Compound	Symmetry	Case	Functional	Remark	E_f [eV]
tetragonal Nb3Mo9Al4 intermetallic	P-4m2	neutral Mo on the Al site (Mo_Al) (next to 10 Mo and 2 Nb), 32-atom cell, from the pure elements	vdW-DF2	doubtful: it includes the strain energy of another functional's geometry	1.53
Pt3Ag5	P4/mmm	neutral Pt vacancy (next to 4 Ag and 8 Pt), 32-atom cell, Pt-rich	TM	doubtful: it includes the strain energy of another functional's geometry	1.42
trigonal Hf5S3Se5Te2	P3m1	neutral Se on the S site (Se_S) (site 3 of 3), 45-atom cell, from the pure elements	rVV10	-	0.58
monoclinic Hf4NbCN4	Cm	neutral interstitial O atom (O_i), 30-atom cell, from the pure elements	optB88-vdW	doubtful: it includes the strain energy of another functional's geometry	-0.63
RbLi2InCl6	R-3	neutral In interstitial, 30-atom cell, from the pure elements	LDA	doubtful: it includes the strain energy of another functional's geometry	0.91
tetragonal Ni3Cu4 intermetallic	I4/mmm	neutral Ni vacancy (V_Ni) (next to 4 Cu and 8 Ni), 35-atom cell, Cu-rich	r2SCAN	-	1.54
PdAuO2	P63/mmc	neutral Au-on-Pd antisite, 32-atom cell, from the pure elements	HSE06	doubtful: it includes the strain energy of another functional's geometry	1.36
MoNi7	P-6m2	neutral Ni vacancy (site 1 of 3), 24-atom cell, Mo-rich	LDA	doubtful: it includes the strain energy of another functional's geometry	1.78
tetragonal lanthanum palladium aluminum silicide La2Pd3AlSi4	P-4m2	neutral interstitial H atom (H_i), 40-atom cell, from the pure elements	HSE06	doubtful: it includes the strain energy of another functional's geometry	0.57
tetragonal molybdenum cobalt nickel silicide MoCoNi2Si5	I-4m2	neutral Mo on the Co site (Mo_Co), 45-atom cell, from the pure elements	r2SCAN-L	doubtful: it includes the strain energy of another functional's geometry	2.08
monoclinic Ti3GeO8	P2	neutral O vacancy (V_O) (site 3 of 4), 24-atom cell, from the pure elements	r2SCAN+D3(BJ)-ATM	doubtful: it includes the strain energy of another functional's geometry	4.34
InGa5AlSb7	Cm	neutral Sb vacancy (site 4 of 7), 28-atom cell, from the pure elements	PBEsol	-	2.20